{"formula": "HgZn₂In₄Se₉", "sg": "#5", "case": "ion: Zn, by: vacancy, directions: 1", "xc": "a search for hops corrected in HSE06 (with a learned potential, which alone relaxed some or all structures)", "migration barrier for Zn by vacancies along the easiest path, by HSE06 [eV]": 0.75}